formula	symmetry	case	theory	distance from Cl to its nearest atom (in the bulk, charge +3) [Å]	Löwdin charge of Cl (in the bulk, charge +3) [e]
SiC	P63mc	Cl on C's site at the C core of the basal 30° Shockley partial, 4H polytype, Burgers vector 1/3⟨1-100⟩, line along ⟨11-20⟩, glide plane (0001), core structure: glide set, with its core atoms paired along the line, one defect per 12.3 Å of line	DFT (r2SCAN)	2.28	0.12